Simulation summary

| compound | theory | remark | E_ads (vs. isolated atom, negative = bound) [eV] |
|---|---|---|---|
| isolated Mg adatom on Cu(110) | r2SCAN+rVV10 | this method missed its lab check on metal adatoms | -2.260 |